RuSi2 (Fm-3m) (on the lattice of CoSi2) was studied in LDA, where its density of states N(E) averaged over approximately E_F ± 0.2 eV equals 0.607 states/eV per atom and its average v_F equals 6.475 10⁵ m/s.